Calculated properties

r2SCAN predicts that a Ga atom (bonded to 5 O; 3.80 Å from the defect) at an O vacancy (charge +2; the missing O was bonded to 1 In and 2 Ga; nearest metals Ga at 2.1 Å, In at 2.2 Å, Ga at 2.4 Å, Zn at 3.0 Å and Ga at 3.0 Å) in amorphous InGaZnO$_{4}$ quenched at 270 K/ps (remark: such values missed their lab check; a learned potential made the glass; includes a lasting rearrangement of the glass) has a ⁷¹Ga quadrupolar coupling constant C_Q of -19.5 MHz and an electric field gradient asymmetry parameter of 0.87.